Calculated properties

monoclinic Ag<sub>2</sub>Ga<sub>2</sub>S<sub>3</sub>Te (C2) (+1.5% biaxial strain in the (010) plane, other dimensions held) was studied in PBEsol, where its lowest optical phonon at the zone centre (negative if imaginary) equals 29.81 cm⁻¹.
tetragonal TaS (I4<sub>1</sub>md) was studied in HSE03, where its lowest optical phonon at the zone centre (negative if imaginary) equals 115.2 cm⁻¹.
Within PBEsol, monoclinic Nb<sub>10</sub>PbSi (C2/m) is found to have a lowest optical phonon at the zone centre (negative if imaginary) of 48.11 cm⁻¹.
trigonal LiRhS<sub>2</sub> (P-3m1) was studied in PBEsol, where its lowest optical phonon at the zone centre (negative if imaginary) equals 194.5 cm⁻¹.
Within BEEF-vdW, cubic TiCo<sub>3</sub>B (Pm-3m) is found to have a lowest optical phonon at the zone centre (negative if imaginary) of 134.8 cm⁻¹.
Within PBEsol, monoclinic SnGeSeTe (Pm) is found to have a lowest optical phonon at the zone centre (negative if imaginary) of 32.81 cm⁻¹.
Within MACE-MPA-0 (machine-learned potential), h-TiAl<sub>2</sub> (+6.75% shear strain between [100] and [001]) is found to have a lowest optical phonon at the zone centre (negative if imaginary) of 192.6 cm⁻¹.
Zr2Rh2AsP (P-4m2) was studied in optB88-vdW, where its lowest optical phonon at the zone centre (negative if imaginary) equals 127.2 cm⁻¹.
rhombohedral MgY<sub>2</sub>SnO<sub>6</sub> (R-3) was studied in SevenNet-0 (machine-learned potential), where its lowest optical phonon at the zone centre (negative if imaginary) equals 133.4 cm⁻¹.
MgPtNiZn (I-4m2) was studied in PBEsol, where its lowest optical phonon at the zone centre (negative if imaginary) equals 139.8 cm⁻¹, its resistivity from phonons at 300 K (in the basal plane) equals 6.290 μΩ cm, its resistivity from phonons at 300 K (along c) equals 3.181 μΩ cm, its electron-phonon coupling constant λ equals 0.160 and its electrons' mean free path at 300 K equals 23.88 nm.
Within r2SCAN, rhombohedral LaGaF<sub>6</sub> (R-3) (remark: doubtful: the cell's symmetry or starting geometry may have kept it from a lower structure) is found to have a lowest optical phonon at the zone centre (negative if imaginary) of -28.43 cm⁻¹.
Within PBEsol, orthorhombic LiSi<sub>2</sub>P<sub>3</sub> (Imm2) (+0.75% shear strain between [001] and [100]) is found to have a lowest optical phonon at the zone centre (negative if imaginary) of 69.07 cm⁻¹.
TlAsTe2 (R3m) was studied in PBEsol, where its lowest optical phonon at the zone centre (negative if imaginary) equals 46.92 cm⁻¹.
hexagonal Ti<sub>4</sub>Al<sub>3</sub> (P6/mmm) (+1.5% shear strain between [1-100] and [0001]) was studied in HISS, where its lowest optical phonon at the zone centre (negative if imaginary) equals 155.6 cm⁻¹.
Within r2SCAN+D3(BJ), ZrMoS4 (Cm) is found to have a lowest optical phonon at the zone centre (negative if imaginary) of 108.7 cm⁻¹.
Within r2SCAN, BTaO4 (I41/amd) is found to have a lowest optical phonon at the zone centre (negative if imaginary) of 162.0 cm⁻¹, a mean lattice thermal conductivity at 300 K of 47.77 W/(m K), a lattice thermal conductivity across the c axis at 300 K of 44.60 W/(m K) and a mean lattice thermal conductivity at 300 K with a single isotope of each element of 47.93 W/(m K).